Compound; Space group; System; Method; Remark; Result
ScPb2TaO6; P4/mbm; -; r²SCAN; -; "hole eff. mass (directional harmonic avg.) 0.729 mₑ; energy relative to the I4/m ordering 17.54 meV per atom"
Ba2SrUO6; R-3; -; r²SCAN; without LO-TO splitting; highest phonon wavenumber at q = 0 (without LO–TO splitting) 722 cm-1
Zr6CuTe2; P-62m; -; PET-MAD-S 1.6 (machine-learned potential); -; compression modulus 113 GPa
La2LuNiAl3Ge2; Amm2; [010] axis strained uniaxially by +2%; MACE-MPA-0 (machine-learned potential); -; "strain energy E_s 1.055 meV per atom; uniaxial stress (tension positive) 0.802 GPa"
DyIBr; P2_1/m; fixed LaIBr cell; HSE06+D3(BJ); -; maximum local spin moment 4.040 Bohr magnetons
Sc4PtNi2Al; R-3m; -1.5% biaxial strain in the (0001) plane, other dimensions held; r²SCAN+SOC; -; density of states N(E) averaged over approximately E_F ± 0.2 eV 0.617 states/eV per atom
NaLaIn2I6; R3; [0001] axis strained uniaxially by -3%; HSE06; -; mean transverse normal strain 0.906 %
K5CuO2Te; P4/mmm; -; PBEsol; -; compression modulus 25 GPa
K2ZrTiO6; Cm; +1.6% uniaxial strain along [100], other dimensions held; GW (G₀W₀@r²SCAN); -; theoretical lowest direct band-gap energy E_dir 4.589 eV
Fe5Ge; P-3m1; on the lattice of Fe5Sn; PBEsol; -; "density of states N(E) averaged over approximately E_F ± 0.2 eV 0.878 states/eV per atom; spin polarization P close to the Fermi level -31.57 %; maximum local spin moment 2.498 Bohr magnetons; magnetocrystalline anisotropy per atom (positive favours an easy axis over an easy plane) 0.088 meV per atom; K_u 1.142 MJ/m³; orbital moment of the most magnetic element 0.062 Bohr magnetons"
NaRhS2; P-3m1; -; revTPSS; -; ΔH_f -0.8 eV/atom
Y3InS6; Cmc21; -0.75% uniaxial strain along [100]; r²SCAN; -; "strain energy E_s 0.535 meV per atom; uniaxial stress (tension positive) -0.906 GPa"
BaSbAs2; C2/m; under 2 GPa pressure; r²SCAN; -; "lattice constant a 10.23 Å; unit-cell edge length b 7.913 Å; unit-cell parameter c 6.179 Å; density 5.885 g/cm^3; mean NN distance 2.705 Å; smallest first-neighbour distance of arsenic 2.453 Å"
Zr2Se3; R-3; -; PET-MAD-S 1.6 (machine-learned potential); -; compression modulus 65 GPa
ZrNbCN; Pmma; +1% biaxial strain parallel to (001), zero out-of-plane strain; HSE06; -; theoretical band gap 0.0 eV
tetrataenite (FeNi); -; under 8 GPa pressure; r²SCAN; -; frequency of the lowest Γ-point optical mode (negative values denote imaginary frequencies) 222.9 cm-1
Ag2CuPO4; P1; -1.6% uniaxial strain along [001]; HSE06; -; "theoretical lowest direct band-gap energy E_dir 2.135 eV; hole eff. mass (directional harmonic avg.) 2.460 mₑ"
ScV2In4; I4/mmm; under 8 GPa pressure; r²SCAN; -; "lattice constant a 6.883 Å; unit-cell parameter c 5.412 Å; density 7.853 g/cm^3; mean NN distance 2.788 Å; avg. NN distance at the In site (9 neighbors) 2.831 Å"
Ga2Al4AsSb5; P3m1; -; M08-SO; -; theoretical band gap 2.7 eV
Au2ZnSnS4; I-42m; -; PBEsol+U; -; "reflectivity R(λ = 589 nm) 25.43 %; refractive index at a wavelength of 589 nm 2.902; optical extinction coefficient at a wavelength of 589 nm 0.584; refractive index at a wavelength of 193 nm 2.195; optical extinction coefficient at a wavelength of 193 nm 1.690"
WZn6; Fm-3m; -; PET-OMAD-S (machine-learned potential); -; "longitudinal wave velocity of the polycrystalline aggregate 4.541 km s⁻¹; transverse sound velocity v_t of the polycrystalline aggregate 2.477 km s⁻¹; Debye temperature from elastic wave velocities 329.7 K"
TiMo2S6; Cm; -; r²SCAN+D3(BJ); -; "lattice constant a 12.20 Å; unit-cell edge length b 3.214 Å; unit-cell parameter c 9.568 Å; density 4.415 g/cm^3; mean NN distance 2.394 Å; lattice angle β of the conventional cell 119.9 degrees"
C21H12OSe2; P2/c; -; BEEF-vdW; doubtful: the cells may differ in a second way, such as a distortion that only some of them made, so their differences needn't come from the stated change; V/N 12 Å³ per atom
C18H14O2Se2; P-1; (010) plane strained biaxially by +0.75%; r²SCAN+D3(BJ); -; "strain energy E_s 0.068 meV per atom; avg. in-plane stress (+ = tension) 0.144 GPa"